Calculated properties

According to r2SCAN meta-GGA, PbReO4Cl (space group Pmn21) (remark: signs depend on the cell's orientation) has a piezoelectric stress coefficient (e15) of 0.72 C/m², a piezoelectric stress coefficient (e24) of 0.36 C/m², a piezoelectric stress coefficient (e31) of 0.92 C/m², a piezoelectric stress coefficient (e32) of 0.81 C/m² and a piezoelectric stress coefficient (e33) of 1.61 C/m².